According to PBEsol+DMFT, TaNiGe (Pnma) has a largest lasting magnetic moment of any d shell in the paramagnetic regime of 0.035 μB, an instantaneous d-shell moment (maximum over sites) of 0.996 μB and a quasiparticle mass enhancement of 1.119.